Calculated properties

Task: estimate the HSE06 on r2SCAN geometries result for interstitial H (charge 0; as H on metal; nearest metals Zn at 1.6 Å, Ga at 3.5 Å, Ga at 4.1 Å, Ga at 4.2 Å and In at 4.4 Å) in low-density amorphous structure of InGaZnO4 at 4.75 grams per cubic centimetre (remark: not checked against measurements; a learned potential made the glass; this form is never the stable one in HSE06).
Answer: standard deviation of the whole ESR pattern from In, Ga and H hyperfine splittings 15.5 mT, standard deviation of the whole ESR pattern from In, Ga and H hyperfine splittings (without the nucleus that adds most) 6.2 mT and participation ratio of the spin (as a share of a cell of about 170 atoms) 0.029